- Li2BaO2 [No. 141]: HSE06 hybrid DFT theoretical density 3.868 g/cm^3, mean NN distance 1.971 angstrom, lattice parameter a 5.575 angstrom, unit cell dimension c 10.12 angstrom, mean Li–neighbor distance (2 nearest neighbors) 1.799 angstrom
- ordered Zr0.5Ti0.5SiO4 [No. 51], 2 + 2 superlattice: HSE06 hybrid DFT hole conductivity effective mass (directional harmonic mean) 2.126 m_e
- Ta2SiGe3 [Amm2]: DFT (PBEsol) E_form -0.32 eV/atom
- TaRu2In [Fm-3m]: r2SCAN meta-GGA E_form -0.43 eV/atom
- MnP-type PdGe [Pnma]: MVS electronic DOS in a window of about ±0.4 eV centered on the Fermi energy 0.263 states/eV per atom
- Zr8Co2IrPt [P422], 1 + 1 superlattice: vdW-DF2 (remark: doubtful: it includes the strain energy of another functional's geometry) E_form -0.45 eV/atom
- Cu3PdMg2 [No. 166]: r2SCAN meta-GGA average volume per atom 14.7 A^3/atom
- ordered Ba0.5Sr0.5Ir [No. 26]: LAK electronic DOS in a window of about ±0.4 eV centered on the Fermi energy 0.479 states/eV per atom
- YSeS [No. 59], 2 + 2 superlattice: WC (remark: doubtful: it includes the strain energy of another functional's geometry) E_form -1.79 eV/atom
- NiCoIr2Sc4 [No. 166], 2 + 2 superlattice: r2SCAN meta-GGA E_form -0.78 eV/atom
- GaAgPd2 [No. 123]: SG4 (remark: doubtful: it includes the strain energy of another functional's geometry) E_form -0.46 eV/atom
- RuV5 [No. 65]: MS-PBEl (remark: doubtful: it includes the strain energy of another functional's geometry) E_form -0.26 eV/atom
- YLaAs2Te2 [No. 26], 1 + 1 superlattice: MS-PBEl average volume per atom 27.1 A^3/atom
- HgBeSiGeAs4 [No. 82], 1 + 1 superlattice: MACE-MPA-0 (machine-learned potential) E_form -0.06 eV/atom
- ordered Ba0.5Sr0.5CdBiH [No. 11], 2 + 2 superlattice: r2SCAN meta-GGA theoretical density 7.098 g/cm^3, mean NN distance 2.782 angstrom, lattice parameter a 9.326 angstrom, b-axis length 4.667 angstrom, unit cell dimension c 9.351 angstrom, interaxial angle β in the conventional cell 90.02 °
- ordered Si0.5Ge0.5O2 [No. 4], 4 + 4 superlattice: HSE06 hybrid DFT average volume per atom 15.4 A^3/atom
- Ni2PtIr3 [No. 156]: TASK calculated band gap 0.00 eV
- RbScSeS [Pc], 2 + 2 superlattice: PET-OMAD-S (machine-learned potential) E_form -1.68 eV/atom
- Au3Sn [Imm2]: rev-vdW-DF2 electronic DOS in a window of about ±0.4 eV centered on the Fermi energy 0.350 states/eV per atom
- Co2PtPdCuSi [P-4m2], 2 + 2 superlattice: DFT (PBEsol) net spin moment 0.41 μ_B/atom
- CoCeSiH [No. 129]: MACE-MPA-0 (machine-learned potential) compression modulus 95 GPa
- Au2Cr3V3 [No. 148], 2 + 2 superlattice: DFT (PBEsol) electronic DOS in a window of about ±0.4 eV centered on the Fermi energy 1.314 states/eV per atom
- Sc4Fe4Si3Ge [Pm]: r²SCAN+rVV10 (remark: doubtful: a missing or small moment may come from starting with too little spin, or none) electronic DOS in a window of about ±0.4 eV centered on the Fermi energy 0.972 states/eV per atom
- Mn2VSi [F-43m]: DFT (PBEsol) (remark: doubtful) E_form -0.29 eV/atom